Calculated properties

Q: What does r2SCAN give for Ir_Ge in alpha-quartz germanium oxide (space group #152) (1 in 9)?
A: The calculated ε(lowest unoccupied) − ε(highest occupied) is 1.293 eV.

Task: estimate the HSE06 result for a neutral Sb vacancy (next to 4 Ga) in In3Ga3Al2Sb8 (space group Cm) (48-atom cell).
Answer: calculated ε(lowest unoccupied) − ε(highest occupied) 0.000 eV

Q: What does vdW-DF2 give for Se_S (site 2 of 3) in wurtzite-stannite SnHgAg2S4 (1 in 16)?
A: The calculated ε(lowest unoccupied) − ε(highest occupied) is 0.086 eV.

Q: What does HSE06 give for Zr_Ti in tetragonal titanium(II) sulfide (space group #109) (1 in 18)?
A: The calculated ε(lowest unoccupied) − ε(highest occupied) is 0.192 eV and the calculated largest energy gap near the Fermi level is 0.202 eV.

Task: estimate the SOGGA result for neutral Ga_As (next to 4 Al) in orthorhombic Al3Ga3PAs5 (space group #25) (24-atom cell) (remark: doubtful: the moment doesn't fit the electron count, so bands are partly filled on this k-mesh).
Answer: calculated ε(lowest unoccupied) − ε(highest occupied) 0.000 eV

Q: What does LDA give for S_Te (next to 3 Ge and 3 Sb) in monoclinic GeSb2Se2Te2 (space group #8) (1 in 12)?
A: The calculated ε(lowest unoccupied) − ε(highest occupied) is 0.123 eV.

Task: estimate the PBEsol result for Ge_Mg in orthorhombic magnesium tetraboride (space group #62) (1 in 8).
Answer: calculated ε(lowest unoccupied) − ε(highest occupied) 0.085 eV

Q: What does HISS give for Re_Nb in wolframite-type scandium niobate (space group #13) (1 in 4)?
A: The calculated ε(lowest unoccupied) − ε(highest occupied) is 2.629 eV, the total spin moment ms of the cell is 2 Bohr magnetons and the highest spin moment of any atom is 1.099 Bohr magnetons.

Q: What does HSE06 give for neutral Sn_Ge (site 3 of 12) in trigonal ordered Sn0.0625Ge0.75Si0.1875 (space group #156) (64-atom cell)?
A: The calculated ε(lowest unoccupied) − ε(highest occupied) is 0.126 eV.

Task: estimate the SCAN0 result for a neutral Ti vacancy in Ba3Ti2SnO9 (space group Cmm2) (30-atom cell).
Answer: calculated ε(lowest unoccupied) − ε(highest occupied) 2.321 eV, total spin moment ms of the cell 4 Bohr magnetons and highest spin moment of any atom 0.720 Bohr magnetons

Q: What does AM05 give for P_Si (site 1 of 4) in trigonal PbSi2C3 (space group #156) (1 in 12)?
A: The calculated ε(lowest unoccupied) − ε(highest occupied) is 0.000 eV.

Task: estimate the DD-RSH-CAM result for Ag_Ta in trirutile nickel tantalate (25% Ag).
Answer: calculated ε(lowest unoccupied) − ε(highest occupied) 1.421 eV, total spin moment ms of the cell 2 Bohr magnetons and highest spin moment of any atom 1.147 Bohr magnetons

Q: What does HSE06 give for a neutral P interstitial in Ga6P2As3Sb (space group Pmm2) (24-atom cell)?
A: The calculated ε(lowest unoccupied) − ε(highest occupied) is 0.000 eV.

Task: estimate the GFN1-xTB (tight binding) result for Mg_Si (site 4 of 11) in monoclinic Ge3Si11 (space group #8) (4.55% Mg).
Answer: calculated ε(lowest unoccupied) − ε(highest occupied) 0.000 eV

Task: estimate the PBEsol result for hexagonal ordered Sn0.5Ge0.5 (space group #187).
Answer: calculated ε(lowest unoccupied) − ε(highest occupied) 0.000 eV

Q: What does HSE06 give for F_O (site 1 of 4) in monoclinic Nb2LuLaO8 (space group #3) (1 in 16) (remark: doubtful: the cells may differ in a second way, such as a distortion that only some of them made, so their differences needn't come from the stated change)?
A: The calculated ε(lowest unoccupied) − ε(highest occupied) is 1.369 eV.